Calculated properties

crystal, case, functional, Zn-O distance (bond that the reaction forms) [Å], Zn-O Mayer bond order (bond that the reaction forms)
product complex of the gas-phase ligand exchange Ir(hfac)(CO)2 + Zn(C2H5)2 → Ir(C2H5)(CO)2 + Zn(C2H5)(hfac), singlet; hfac: hexafluoroacetylacetonate, ωB97X-D3(BJ), 2.04, 0.36